[B1WC] Al₃Ga₅Sb₄As₄ (Amm2), ε_[100] = +1.5%, uniaxial: calculated direct band gap = 0.857 eV
[hybrid DFT (HSE06)] Pd₂V₃ (I4/mmm): D(E) averaged from about 0.2 eV below to about 0.2 eV above E_F = 0.610 states/eV per atom
[hybrid DFT (HSE06)] CaZnGa3 (I-4m2): D(E) averaged from about 0.2 eV below to about 0.2 eV above E_F = 0.168 states/eV per atom
[r2SCAN+rVV10] B6P2AsSb3 (P3m1), -2.4% biaxial strain in the (10-10) plane, other dimensions held: E_strained − E_unstrained = 19.83 meV per atom, mean in-plane stress (negative in compression) = -9.215 GPa
[DFT (r2SCAN)] ZnMg₃Se₄ (R3̄m), external pressure of 7.5 GPa: direction-averaged lattice contribution to the thermal conductivity at 300 K = 3.939 W/mK, 300 K lattice thermal conductivity (LTC) transverse to the c axis = 3.849 W/mK, lattice thermal conductivity parallel to c (300 K) = 4.120 W/mK, average lattice thermal conductivity of the isotopically pure crystal at 300 K = 4.023 W/mK
[DFT (LDA)] In₅PBi₂Sb₂ (R3m): lowest q = 0 optical phonon frequency ν_opt (minus sign if imaginary) = 20.53 cm⁻¹
[DFT (PBEsol)] ScZn₃S₄ (Cmmm): enthalpy of formation = -0.90 eV/atom
[r2SCAN+D3(BJ)] PbLu₂F₂ (R3̄m): calculated bandgap energy = 0.00 eV
[HSEsol] InCuZr (P6₃mc): lowest q = 0 optical phonon frequency ν_opt (minus sign if imaginary) = 108.7 cm⁻¹
[BEEF-vdW] AlGa₂As₃ (I4̄m2), external pressure of 1.5 GPa: calculated direct band gap = 0.743 eV
[PBEsol+SOC] Ti₅ZrC₆ (P3̄m1) (remark: doubtful: it includes the strain energy of another functional's geometry): enthalpy of formation = -0.87 eV/atom
[DFT (PBEsol)] Pt₂Au (C2/m): mean bond length between the Pt site and its 12 nearest neighbours = 2.808 Å
[DFT (r2SCAN)] Ti2Si3C5 (R3m): harmonic average of the effective mass of holes over crystal directions = 0.728 m_0
[r2SCAN+D3(BJ)] GeTiO₄ (Cc): ε(0) = 5.6
[DFT (PBEsol)] ZnSiAs₂ (R3m) (remark: without LO-TO splitting): ω_max(Γ) = 426 cm⁻¹
[DFT (r2SCAN)] NbW₄Ta₂ (R3̄m): lowest q = 0 optical phonon frequency ν_opt (minus sign if imaginary) = 129.8 cm⁻¹